Computed values

We ran B2GP-PLYP-D3(BJ)//ωB97X-D3(BJ) on the gas-phase dissociative ionization e⁻ + Cr(CO)4(SMe2) → Cr(CO)3(SMe2) + CO⁺ + 2 e⁻ (remark: not checked against measurements) and found that its 0 K thermochemical threshold energy is 15.95 eV.

We ran r²SCAN on dissolved W in ZrSi2 in Cmcm (rich limits set by the pure elements or spontaneous vacancies, ignoring other compounds) (remark: this method missed its lab check; this route is in doubt) and found that its Q (V_Zr mechanism, equilibrium, Zr-rich, from the most stable site) is 8.46 eV and its activation energy for Zr-vacancy-mediated diffusion at equilibrium under Si-rich conditions, referenced to the most stable site is 5.88 eV.

When AlH3(N(CH3)3) adsorbed on Al-terminated NiAl(100) is calculated with rev-vdW-DF2 (remark: this method missed its lab check), the binding energy to the surface (negative if bound) is -2.79 eV and the formation energy (reference phases: Al(s), CH4(g), NH3(g), H2(g)) is -0.18 eV.

When Si-site Ag in beta-Si3N4 (charge -1, spin 1, about Cs symmetry, nucleus: N with 2 Si at 1.67 to 1.68 Å and 1 Ag at 2.08 Å, 2.08 Å from the atom with the most spin) is calculated with PBEsol on HSE06 geometries (remark: the sign means little, as η is near 1), the ¹⁴N nuclear quadrupole coupling constant is -3.16 MHz.

We ran r²SCAN on an O atom (bonded to 3 Ga; 3.96 Å from the defect) at interstitial H (charge -1; as a hydroxyl; nearest metals Ga at 2.4 Å, Ga at 2.4 Å, Ga at 2.5 Å, Ga at 3.0 Å and Ga at 3.2 Å) in Ga2O3 (amorphous) (remark: not checked against measurements; a learned potential made the glass; metals trap two of the electrons; without the cell's charged background, about 0.2 eV higher per unit of positive charge; with the core hole its sign may differ) and found that its initial-state O 1s binding energy relative to the average for oxygen in the defect-free film is 0.65 eV and its initial-state O 1s core-level shift (CLS) from the same atom's binding energy in the pristine structure is 0.05 eV.

When In interstitial near the amorphous Al2O3/amorphous InGa3Zn2O8 interface (1.7 Å into the amorphous InGa3Zn2O8 from interface 1, bonded to 5 O at charge +3, bonded to 3 O + 1 Zn at charge +1, Fermi level at the VBM of amorphous InGa3Zn2O8, against tetragonal In) is calculated with HSE (remark: one site in one model; not converged with the cell's size; a hybrid's energy for a metal is a doubtful reference; not checked against measurements), the formation energy of the +2 charge state is -3.86 eV.

We ran r²SCAN with HSE06 band edges on interstitial Fe in wurtzite BeO in P63mc (remark: a lower state may be missing; less sure for a partly filled d or f shell; the host's gap may be too narrow) and found that its (0/+) level relative to the valence band maximum is 6.27 eV and its (0/+) level's depth below the conduction band minimum is 3.30 eV.

We ran GGA-PBEsol on cobalt atoms randomly occupying silicon lattice sites in Co2Si in #62 (36% Si-site defects, equivalent to 12.0 in every 100 lattice sites, spins initialized ferromagnetically) (remark: any ferromagnetism of this host is weak, and may not be real) and found that its g(E_F), electronic density of states per atom at the Fermi level is 0.89 states/(eV atom).